Calculated properties

Task: estimate the GGA-PBEsol result for a vacancy on the Ti sublattice adjacent to H at an interstitial site in titanium disilicide [Fddd] (a shortest, b intermediate, c longest) (remark: not checked against measurements).
Answer: formation energy relative to the most stable H site in the extreme Ti-rich limit, where a native defect has zero formation energy 3.92 eV, formation energy relative to the most stable H site in the extreme Si-rich limit, where a native defect has zero formation energy 0.39 eV and formation energy relative to the most stable H site, at the midpoint of the chemical potential range 2.15 eV

Q: What does DFT-LDA give for Sn-doped polar orthorhombic ZrO2 (Pca2₁) with Sn on 6.25% of cation sites (Zr30Sn2O64 SQS (one configuration), (001) film strained biaxially by +2%, collective polarization reversal, anions crossing the cation planes, Pbcm-mediated) (remark: not checked against measurements)?
A: The ΔEsw (switching barrier) is 130.5 meV per formula unit, the energy offset of the reversed-polarization state from the starting state, without dopant migration is 0.3 meV per formula unit and the Ps = ΔP/2 along the c axis is 70.8 μC/cm².

Task: estimate the rev-vdW-DF2 result for TiO(CH3CH(CH3)O)3 on the N/Ti-terminated TiN(100) surface (remark: this method missed its lab check).
Answer: formation energy referenced to solid Ti and gas-phase CH4, H2O and H2 -1.75 eV

Q: What does G0W0@ωB97X-D3(BJ)//ωB97X-D3(BJ) give for gaseous MoOClBr (name: bromochlorooxomolybdenum) (remark: not checked against measurements)?
A: The binding energy of occupied level 7, counted from the highest, with levels of like energy grouped is 12.9 eV, the binding energy of occupied level 8, counted from the highest, with levels of like energy grouped is 13.4 eV, the binding energy of occupied level 9, counted from the highest, with levels of like energy grouped is 13.7 eV, the binding energy of occupied level 10, counted from the highest, with levels of like energy grouped is 14.5 eV, the binding energy of occupied level 11, counted from the highest, with levels of like energy grouped is 14.8 eV and the binding energy of occupied level 12, counted from the highest, with levels of like energy grouped is 14.9 eV.